- Pd [I4/mmm]: MEAM (force field) ΔE vs. FCC 77.43 meV per atom
- 9R Li: MEAM (force field) ΔE vs. FCC 0.29 meV per atom
- hexagonal close-packed Pt: GFN1-xTB (tight binding) (remark: doubtful: it relaxed to a cell whose proportions differ from the given one's by over 8%) ΔE vs. FCC -32.31 meV per atom
- 4H-Cu: MEAM (force field) ΔE vs. FCC 3.73 meV per atom
- hcp Al [P6₃/mmc]: PET-OMat-S (machine-learned potential) ΔE vs. FCC 31.84 meV per atom
- Ag [I4/mmm]: SevenNet-l3i5 (machine-learned potential) ΔE vs. FCC 29.87 meV per atom
- Tc [Im3̄m]: LDA (VWN) (remark: doubtful: it includes the strain energy of another functional's geometry) ΔE vs. FCC 202.7 meV per atom
- Ir [P6₃/mmc]: GFN1-xTB (tight binding) ΔE vs. FCC 22.51 meV per atom